First-principles data

Pb$_{7}$Ga$_{2}$ in P$\bar{3}$1m
functional: PBEsol
volume: 27.7 Å³ per atom

BaSiF6 in R-3m, (11-20) surface, 14.4 Å film
functional: PBEsol
ionization energy: 8.78 eV

LiTlCl$_{4}$ in C2/m
functional: r2SCAN+D4
formation energy: -1.32 eV per atom

Fe$_{5}$Sn (100) in C2/m, 14.3 Å film
functional: HSE06
work function: 3.72 eV

LaAg$_{2}$Al$_{2}$ (100) in P4/nmm, 6.6 Å film
functional: r2SCAN+D3(BJ)-ATM
work function: 3.61 eV

Rh$_{2}$PtIn in P4/mmm, Cd-on-In substitution ($\mathrm{Cd_{In}}$), 1 in 8
functional: AM05
density of states within about 0.4 eV of the Fermi level: 0.971 states/eV per atom

RuRh$_{3}$, (100) surface slab, about 8 Å thick, with Fe for the outermost Ru
functional: AM05
work function: 4.68 eV

Y8GaSb3Te4 in R-3m, Pb substituting for Sb, 1 in 6
functional: PBEsol
density of states within about 0.4 eV of the Fermi level: 0.319 states/eV per atom

YGe in I41/amd, (001) surface, 16.0 Å film
functional: LDA
remark: doubtful: it includes the strain energy of another functional's geometry
surface energy: 1.10 J/m²

ScZr$_{2}$P in Cmcm, Se-on-P substitution ($\mathrm{Se_{P}}$), 1 in 6
functional: r2SCAN
substitution energy: 0.33 eV

CrCo$_{5}$Ga$_{4}$ in P4/mmm
functional: PET-OMat-S (machine-learned potential)
lowest optical phonon at the zone centre (negative if imaginary): 76.70 cm⁻¹

Ti4AuSiN2 in P-6m2, neutral Si-on-Au antisite, 32-atom cell, from the pure elements
functional: SOGGA
remark: doubtful: it includes the strain energy of another functional's geometry
formation energy: -0.24 eV

In$_{3}$AsSb$_{2}$ in P$\bar{4}$m2, Si-on-In substitution ($\mathrm{Si_{In}}$) (site 3 of 4), 1 in 12
functional: HSE06
remark: doubtful: it includes the strain energy of another functional's geometry
substitution energy: 1.51 eV

pyrochlore La$_{2}$Ir$_{2}$O$_{7}$, Cl-on-O substitution ($\mathrm{Cl_{O}}$) (next to 4 La), 1 in 28
functional: HSE06
density of states within about 0.4 eV of the Fermi level: 0.273 states/eV per atom

MnAgAl$_{2}$ (110) in P4/mmm, 7.9 Å film
functional: r2SCAN
remark: doubtful
spin polarisation near the Fermi level: -32.23 %

rutile molybdenum dioxide (101) in P4$_{2}$/mnm, 7.8 Å film
functional: r2SCAN
remark: doubtful
density of states within about 0.2 eV of the Fermi level: 0.283 states/eV per atom
spin polarisation near the Fermi level: 52.81 %